According to DD-PBE0 on HSE06 geometries, a magnesium–magnesium defect pair (Mg_Si–Mg_Si) in 4H-SiC in P6_3mc, no. 186 (4H polytype, Si(h) and Si(k) sites, q = +1, S = 5/2, symmetry ~Cs) (remark: such values missed their lab check; not corrected for spin contamination; values under 150 MHz may be the supercell's) has a spin-spin contribution to the zero-field splitting D of -218 MHz and an unsigned ZFS E value (electron spin dipolar term only) of 52 MHz.